We ran HSE06 on Bi on Sn's site in rutile SnO2 (space group P42/mnm) (charge 0, spin 1/2, about D2h symmetry, nucleus: Bi with 6 O at 2.16 to 2.18 Å, part of the defect and with the most spin) (remark: the isotropic part lacks core polarization) and found that its ²⁰⁹Bi hyperfine coupling, principal component smallest in absolute value is 30011 MHz, its second-largest-magnitude principal hyperfine constant of ²⁰⁹Bi is 30029 MHz and its ²⁰⁹Bi hyperfine tensor eigenvalue largest in magnitude is 30039 MHz.